Calculations on monoclinic K2CaSnS4 in P2/m with vdW-DF2 yield a softest optical mode frequency at q = 0 (negative if unstable) of 47.81 cm⁻¹.
Calculations on cubic Ca4Ga6O13 in I-43m (constrained to the Ca4Al6O13 lattice) with r²SCAN yield a theoretical lowest direct band-gap energy E_dir of 3.981 eV.